First-principles data

[LAK on r2SCAN geometries] Ga-Zn-O in the amorphous phase (Ga:Zn at. ratio 1:1), Ga atom (neighbours O at 1.85, 1.87 and 1.91 Å; H at 1.55 Å; nearest metal Ga at 3.09 Å; 1.55 Å from the defect) at interstitial H (charge -1; as H on metal; nearest metals Ga at 1.6 Å, Ga at 2.5 Å, Zn at 2.7 Å, Ga at 2.8 Å and Zn at 3.0 Å) (remark: such values missed their lab check; a learned potential made the glass; usually not the lowest form at this charge; includes a lasting rearrangement of the glass): quadrupole interaction constant C_Q of the ⁷¹Ga nucleus = -23.1 MHz, electric field gradient asymmetry parameter = 0.28
[r²SCAN] Ga-Zn-O in the amorphous phase (Ga:Zn at. ratio 1:2), O atom (bonded to 1 Ga and 2 Zn; 3.78 Å from the defect) at interstitial H (charge -1; as a hydroxyl; nearest metals Ga at 2.5 Å, Zn at 2.6 Å, Ga at 2.7 Å, Zn at 2.7 Å and Zn at 2.7 Å) (remark: not checked against measurements; a learned potential made the glass; metals trap two of the electrons, and in HSE06 such forms are almost never as stable as charge +1; without the cell's charged background, about 0.2 eV higher per unit of positive charge; with the core hole its sign may differ): ΔEB(O 1s, initial state) with respect to the pristine-film O average = -0.15 eV, initial-state O 1s core-level shift (CLS) from the same atom's binding energy in the pristine structure = 0.15 eV
[r2SCAN+rVV10] initially bare CoSi2(111), ending in a Si-Co-Si trilayer, after adsorbing 3.6 O per nm², 1.10 nm² cell (remark: a rebuilt layer, which a real surface needn't reach): mean net atomic charge (Bader) of added O with 2 Si neighbours = -1.67 e, mean O-Si bond length for added O bonded to 2 Si = 1.659 Å
[RPBE+D4] Si at the Mo(110)/bilayer graphene coincidence interface, one solute atom per 1.12 nm², matched at 16:22 surface cells, rotated by 6.2°, graphene strained by -0.1% and -2.6% (remark: the same calculation in r2SCAN missed its lab check; an idealized interface, with no sites tried inside the graphene; its dispersion energy is unsure; its electronic state is unsure): segregation-induced change in the ideal work of separation per solute atom left on the graphene side (Rice-Wang, negative = embrittling) = 5.71 eV
[HSE06 on r2SCAN geometries] In-Ga-O in the amorphous phase (In:Ga at. ratio 3:1), In atom (bonded to 6 O at 2.07 to 2.52 Å), defect-free, quenched sample 7 (remark: such values missed their lab check, which had only other elements; a learned potential made the glass): quadrupole coupling constant C_Q of ¹¹⁵In = -175 MHz
[transition-state theory on r2SCAN+rVV10] amorphous SiOCN with 11% H (modelled as Si40O40N18C10H14), reaction Si-O + H2S → Si-SH + H-O of one molecule with one Si-O bond, at one 1.68 Å bond picked for a low product, with the attacked Si bonded to 2 O, 1 N and 1 C, and the leaving O to 2 Si at an angle of 153° to the bond (remark: not checked against measurements; the glass is a bond-switching model; may be several orders of magnitude too high; no tunnelling or back reaction): common logarithm of the rate constant in s⁻¹ at T = 25 °C, given a molecule neighboring the bond = -23.3, common logarithm of the rate per bond in s⁻¹ at sorption equilibrium with 1 bar of gas at 25 °C = -23.3
[rev-vdW-DF2//r2SCAN+rVV10] InP(110) surface carrying 1.4 adsorbed iodine atoms per nm², with no adsorbates beforehand, reaction I(g) → I(surface), 1.47 nm² cell (remark: r2SCAN+rVV10 missed its lab check on metals): average ΔE of reaction over the coverage range from zero to the present coverage = -2.20 eV
[r2SCAN molecular dynamics] reconstructed clean m-HfO2(001) surface, recoil ejection of O from the surface, kick along the outward normal to the O atom, which has 4 O-Hf bonds to the surface and lies 2.13 Å below the highest atom, 1.06 nm² cell at 0 K, one trajectory after a recoil of 13.89 eV: magnetic moment from the spin density inside the O's atomic spheres at a simulation time of 4.23 fs = 0.00 Bohr magnetons, magnetic moment from the spin density inside the O's atomic spheres at a simulation time of 8.79 fs = 0.00 Bohr magnetons, magnetic moment from the spin density inside the O's atomic spheres at a simulation time of 12.97 fs = 0.00 Bohr magnetons, magnetic moment from the spin density inside the O's atomic spheres at a simulation time of 18.6 fs = 0.00 Bohr magnetons, magnetic moment from the spin density inside the O's atomic spheres at a simulation time of 25.14 fs = 0.72 Bohr magnetons, magnetic moment from the spin density inside the O's atomic spheres at a simulation time of 31.26 fs = 0.89 Bohr magnetons
[HSE06 ΔSCF on r2SCAN+rVV10 geometries] hydroxyl-terminated MgO(111) with 13.1 bridging OH groups per square nanometer, surface O atom (bonded to H and 3 Mg, and to Ti of the adsorbate; 0.2 Å above the adsorbate-free surface's top heavy atom; one of 2 alike) beside the adsorbed product of the step O-H* + TiCl4 → O-TiCl3* + HCl, coverage 1.09 per nm² (remark: its lab check passed, but had no case like this; the product may have lower forms): BE(O 1s) relative to E_vac of the surface prior to adsorption (single-line experimental calibration) = 534.36 eV, ΔBE(O 1s) vs. the substrate peak = 2.28 eV
[r2SCAN on r2SCAN+rVV10 geometries] amorphous-phase SnO2, one Ar atom, at one cell's bottleneck, centred 1.53 Å from the nearest atom of the undisturbed glass, closest contact Ar to O 2.51 Å (remark: not checked against measurements; a learned potential made the glass; bonds of the glass change; what the saddle joins is unconfirmed; a lower path may be missing; the top is approximate, as no saddle converged): percolation barrier for permeation through the glass, measured from the free gas = 5.71 eV, ETS − E_min for diffusion (TS: highest point of the easiest path through the glass, min: lowest-energy site) = 3.21 eV
[RPBE//rev-vdW-DF2] decomposition of *CHNH to *CH and *NH over ScSi(010) terminated by both Sc and Si (lattice constants c < a < b) (remark: not checked against measurements): reaction energy for separately adsorbed reactants and products = -0.16 eV
[r2SCAN on r2SCAN+rVV10 geometries] silylated SiO2 (α-cristobalite, (101) face) with 2.4 –OSi(CH₃)₃ and 2.4 residual OH per nm², reacted atomic S (turned into CH3S (with CH3 from the slab, on Si)), coverage 0.61 per nm² (remark: one of several forms of this termination; other products may be lower): adsorbate-induced vacuum level shift relative to the adsorbate-free surface = 0.14 eV